{"compound": "GaAlN₂ (gallium aluminum nitride)", "space_group": "Pmn2₁, #31", "method": "HSE06@PBE", "calculated band gap [eV]": 4.03}